DFT results

- a-InGaZnO4 model prepared by cooling at 270 K/ps, O atom (bonded to 2 In and 1 Zn; 3.99 Å from the defect) at interstitial H (charge -1; as H on metal; nearest metals In at 1.9 Å, In at 1.9 Å, Zn at 2.9 Å, Ga at 3.1 Å and Zn at 3.7 Å): DFT (r2SCAN) (remark: not checked against measurements; a learned potential made the glass; usually not the lowest form at this charge; without the cell's charged background, about 0.2 eV higher per unit of positive charge; with the core hole its sign may differ) initial-state O 1s binding-energy shift (relative to its element's mean in the defect-free film) -0.30 eV, initial-state O 1s binding-energy shift (relative to the same atom without the defect) 0.11 eV